Computed values

- YLuGe2O7 (C2): LDA (remark: doubtful: it includes the strain energy of another functional's geometry) E_form -2.91 eV atom⁻¹
- carbon disulphide (Pnma), at 1.5 GPa: r²SCAN+D3(BJ) atomic volume 22.5 Å³ per atom
- Mo2Co (I4/mcm), ε_[110] = -1.5%, uniaxial: HSEsol calculated E_g 0.00 eV
- Mn2B3 (Cmcm), spin polarisation off: HSE12s (remark: doubtful: it includes the strain energy of another functional's geometry) total energy relative to the ferromagnetically initialized calculation 1963 meV per Mn atom
- Ta2CrCu (P4/mmm): PET-OMat-S (machine-learned potential) atomic volume 15.0 Å³ per atom
- YNi4Cd (F-43m), ε_biax = +1% in the (001) plane, all other strains zero: LDA D(E) averaged from about 0.2 eV below to about 0.2 eV above E_F 0.804 states/eV per atom
- MgCdZn2Te4 (I-4m2): PBEsol D(E) averaged from about 0.2 eV below to about 0.2 eV above E_F 0.457 states/eV per atom
- cadmium aluminate (P2_1/m), under biaxial strain of +1% in the (001) plane: HSE06 calculated E_g 4.28 eV
- LiNiO6I (P312): HSE06 atomic volume 10.9 Å³ per atom
- Hf2Ge (I4/mcm), ε_[110] = -1.5%, uniaxial: WC (remark: doubtful) D(E) averaged from about 0.2 eV below to about 0.2 eV above E_F 0.411 states/eV per atom
- CrFe2Pd (Fm-3m): vdW-DF-C09 (remark: not the ground state; doubtful: it includes the strain energy of another functional's geometry) E_form 0.27 eV atom⁻¹
- NaLiRaSnSe4 (I-4), -2.4% biaxial strain in the (001) plane, other dimensions held: HSE06 calculated E_g 3.02 eV